DFT results

Formula, System, Functional, Remark, Result
gas-phase reaction As(OH)2 → As(OH) + OH, -, r²SCAN-D4//PBE0-D3(BJ), not checked against measurements, bond dissociation energy at 298 K (as an enthalpy) 341.8 kJ/mol
the gas-phase reaction Ba(dmap)2 + H2O → Ba(OH)(dmap) + Hdmap, dmap: 1-dimethylamino-2-propoxo, transition-state theory on ωB97M-V//PBE0-D3(BJ), not checked against measurements; the saddle lies below the separated products; the reactants first form a complex; the barrier from the reactants' complex may be much higher, decadic logarithm of the rate per molecule (s⁻¹) at T = 200 °C with 100 Pa of the co-reactant 5.6; decadic logarithm of the rate per molecule (s⁻¹) at T = 300 °C with 100 Pa of the co-reactant 6.4
methyl-terminated OSG (SiCOH) with Me/Si = 1.0 (Si22C22O33H66 cell), "one NH3 molecule, lowest-energy site in one cell, centered 2.51 Å from the nearest atom of the pristine glass, shortest contact H–O 2.35 Å", rev-vdW-DF2 on r²SCAN+rVV10 geometries, not checked against measurements; the glass is a bond-switching model, "insertion energy (from the gas phase, negative when bound) -0.44 eV"
amorphous indium gallium zinc oxide with an atomic ratio of In:Ga:Zn = 1:3:2, "Ga atom (bonded to 5 O at 1.87 to 2.03 Å), pristine, quenched model 1", LAK on r²SCAN geometries, such values missed their lab check; a learned potential made the glass, ⁷¹Ga quadrupolar coupling constant C_Q -10.9 MHz